Computed values

formula  symmetry  system  method  remark  result
NbVB  I4/mmm  neutral N interstitial, 30-atom cell, from the pure elements  DFT-HSE06  doubtful: it includes the strain energy of another functional's geometry  ΔE<sub>f</sub> 0.63 eV
2H beta-CuCNS  -  Co on the Cu site, 1 out of 8  DFT-PBEsol  -  M<sub>tot</sub> per cell 2 μB; maximum site-projected spin moment 1.430 μB
GaNiIrMg  F-43m, No. 216  Pd on the Ni site, 1 out of 8  DFT-PBEsol  -  mean density of states in a window of roughly ±0.4 eV centred on E<sub>F</sub> 0.391 states/eV per atom
AgCd2TlS4  I-42m  -  DFT-PBEsol  -  formation energy per atom -0.38 eV per atom
Lu<sub>2</sub>Ba<sub>2</sub>O<sub>5</sub>  C2/m, No. 12  -  DFT-HSE06  -  unit-cell parameter a 12.37 Å; b-axis length 4.352 Å; unit-cell edge length c 6.457 Å; mass density 7.191 g/cm³; mean distance to the closest neighbouring atom 2.235 Å; lattice angle β of the conventional cell 110.6 degrees
Ni<sub>2</sub>Ti<sub>3</sub>  P4/mmm, No. 123  -  PET-OMat-S (machine-learned potential)  -  G<sub>VRH</sub> 38.71 GPa; Hill-averaged Young's modulus 106.2 GPa; elastic constant C<sub>11</sub> 172.0 GPa; elastic constant C<sub>12</sub> 115.8 GPa; elastic constant C<sub>13</sub> 123.7 GPa; elastic constant C<sub>33</sub> 167.2 GPa
Ga<sub>12</sub>FeMn  Amm2, No. 38  Si on the Ga site (next to 1 Fe and 10 Ga), 1 out of 24  DFT (LDA)  doubtful: the cells may differ in a second way, such as a distortion that only some of them made, so their differences needn't come from the stated change  mean density of states in a window of roughly ±0.4 eV centred on E<sub>F</sub> 0.392 states/eV per atom
Sn<sub>2</sub>Pb<sub>3</sub>S<sub>3</sub>Te<sub>2</sub>  Cm, No. 8  -  DFT-PBEsol  -  volume 27.7 Å³/atom